First-principles data

According to r2SCAN, CaInSn (P6₃/mmc) (remark: doubtful) has an electronic DOS in a window of about ±0.2 eV centered on the Fermi energy of 0.313 states/eV per atom.